DFT results

HISS run on Ca3MgPd8 (Cm, No. 8), neutral magnesium antisite on the palladium site (Mg_{Pd}) (site 3 of 4), 36-atom supercell finished: density of states within about 0.4 eV of the Fermi level = 0.277 states/eV per atom
r²SCAN run on AuHf2Ta (P4/mmm, No. 123), molybdenum substitutional on tantalum (Mo_{Ta}), 1 in every 8 substituted finished: density of states within about 0.4 eV of the Fermi level = 0.886 states/eV per atom
r2SCAN+SOC run on Ta3NbV2C6 (P4mm), Ti substituting for V (site 1 of 2), 1 in 8 finished: density of states within about 0.4 eV of the Fermi level = 0.392 states/eV per atom
v2-sregTM run on Ir5Rh3 (Cmmm), neutral Rh vacancy (next to 8 Ir and 4 Rh), 32-atom cell finished: density of states within about 0.4 eV of the Fermi level = 1.089 states/eV per atom
TM run on ZrMnFeP2 (I-4m2), Sc substituting for Zr, 1 in 5 finished: density of states within about 0.4 eV of the Fermi level = 0.596 states/eV per atom
r²SCAN run on Ag3CuPd6Sr2 (P-6m2, No. 187) finished: density of states within about 0.4 eV of the Fermi level = 0.376 states/eV per atom, energy of mixing from SrPd3Cu2 and SrPd3Ag2 in the P6/mmm structure = 12.25 meV/atom
HSE06 run on A15 SnV3, platinum substitutional on tin (Pt_{Sn}), 1 in every 8 substituted finished: density of states within about 0.4 eV of the Fermi level = 0.820 states/eV per atom
WC run on C3N3Ti4V2 (P3m1, No. 156), oxygen substitutional on nitrogen (O_{N}) (site 2 of 3), with 16.7% oxygen finished: density of states within about 0.4 eV of the Fermi level = 0.463 states/eV per atom
PBEsol run on Pt2ScSn (P63/mmc, No. 194), neutral oxygen interstitial defect (O_{i}), 32-atom supercell finished: density of states within about 0.4 eV of the Fermi level = 0.401 states/eV per atom
N12 run on S4SbSc6 (P21/m, No. 11), lead substitutional on antimony (Pb_{Sb}), 1 in every 4 substituted finished: density of states within about 0.4 eV of the Fermi level = 0.659 states/eV per atom
HSE06 run on B5Fe12Si (Immm, No. 71), neutral boron antisite on the iron site (B_{Fe}) (14-fold site), 36-atom supercell (remark: doubtful: the cells may differ in a second way, such as a distortion that only some of them made, so their differences needn't come from the stated change) finished: density of states within about 0.4 eV of the Fermi level = 0.282 states/eV per atom, spin polarisation near the Fermi level = -24.68 %, net spin moment of the cell = 60.37 μB, largest spin moment on one atom = 2.967 μB
r2SCAN+SOC run on C5HfTi3W (R3m, No. 160), neutral titanium-site vacancy (V_{Ti}) (site 3 of 3), 40-atom supercell finished: density of states within about 0.4 eV of the Fermi level = 0.302 states/eV per atom